DFT results

Formula & Symmetry & System & Method & Result \\
\hline
Li2NiSiO4 & Fmm2 & - & MS2 & largest spin moment on one atom 1.656 μB \\
trigonal F$_{6}$GeRb$_{2}$ & - & - & HSE06@PBE & calculated band gap 8.1 eV \\
Mg3Cd2ZnSe6 & P1 & Cm order with 40% unlike pairs & SevenNet-0+D3(BJ) (machine-learned potential) & volume 26 Å³/atom \\
F$_{6}$KNb & P4$_{2}$/mcm & - & HSE06@PBE & calculated smallest direct gap 8.244 eV \\